| compound | space group | functional | remark | formation energy [eV/atom] |
|---|---|---|---|---|
| Mn6Zn7 | R-3m | HSE06 | not the ground state | -0.01 |
| AgCuAl2Te4 | I-4 | mBEEF | - | -0.46 |